Calculated properties

Calculations on CoRhO4 (P2/m, no. 10) with rVV10 (remark: doubtful: the cell and its end members may not have kept one structure) yield a mixing energy relative to CoO2 and RhO2 in the R-3m structure of 19.32 meV atom⁻¹. With r2SCAN, we obtain for CoRh3O8 (R-3m) (remark: doubtful: it includes the strain energy of another functional's geometry) a mixing energy relative to CoO2 and RhO2 in the R-3m structure of 12.49 meV atom⁻¹.